DFT results

We ran r2SCAN on CuNa2P (space group Cmcm) and found that its static relative permittivity is 14. When Gd3ONSe2 (space group C2/m) is calculated with r2SCAN and HSE06, the static relative permittivity is 16. When HgAg2SiTe2Se2 (space group C2) is calculated with r2SCAN and r2SCAN+rVV10, the static relative permittivity is 16. When AgSm3SiS7 (space group P6_3) is calculated with r2SCAN, the static relative permittivity is 15. We ran r2SCAN on BeBaSiO4 (space group Cm) and found that its static relative permittivity is 9. When GeSb2Te4 (space group R3m) is calculated with r2SCAN and r2SCAN+rVV10, the static relative permittivity is 97. Experimentally, CaCO3 (calcite, R-3c) has a static permittivity of 8. We ran r2SCAN on CaCO3 (space group P-1) and found that its static relative permittivity is 8. We ran r2SCAN on Sr7H12Br2 (space group P-6) and found that its static relative permittivity is 10. When Hg2PCl2 (space group C2/m) is calculated with r2SCAN and r2SCAN+rVV10, the static relative permittivity is 23. We ran r2SCAN on Zr2MgO5 (space group Cmcm) and found that its static relative permittivity is 13. We ran PBEsol+U on MgNb3O8 (space group Cm) and found that its static relative permittivity is 29. We ran PBEsol+U on EuAu3(CN)6·3H2O (space group P6_3/mcm) and found that its static relative permittivity is 7. We ran r2SCAN+U and HSE06 on MoScCa2O6 (space group P2_1/c) and found that its static relative permittivity is 30. We ran r2SCAN and r2SCAN+rVV10 on TaAg3Se2S2 (space group Cmm2) and found that its static relative permittivity is 5. We ran r2SCAN+rVV10 and HSE06 on Ta2CuF12 (space group P-1) and found that its static relative permittivity is 6. When KSbF6 (space group P4_2/mcm) is calculated with r2SCAN (remark: has imaginary modes), the static relative permittivity is 6. We ran r2SCAN on spinel-type Al2HgSe4 and found that its static relative permittivity is 16. When InMn2CuSe4 (space group I-42m) is calculated with r2SCAN+rVV10 and HSE06, the static relative permittivity is 9. We ran r2SCAN+U and PBEsol+U on FeLa2BaS5 (space group I4/mcm) and found that its static relative permittivity is 60. When MnNiCa3O6 (space group R-3c) is calculated with r2SCAN+U and HSE06, the static relative permittivity is 15. We ran r2SCAN and r2SCAN+rVV10 on CaIn2P2 (space group R-3m) and found that its static relative permittivity is 17. When Zn4TeSe3 (space group R3m) is calculated with r2SCAN and r2SCAN+rVV10, the static relative permittivity is 10. We ran r2SCAN+U and PBEsol+U on V5S8 (space group C2/m) and found that its static relative permittivity is 22. When Zn2CuTeO6 (space group P2_1/c) is calculated with r2SCAN and HSE06, the static relative permittivity is 15.